InAlPSb(112̄0) surface (space group R3m, #160), 8.5 Å thick layer by PBE → ionization potential (IP) 5.08 eV
GeSiC₂ (space group P4̄m2, #115) by PBE → cell parameter a 3.183 Å, c-axis length 4.495 Å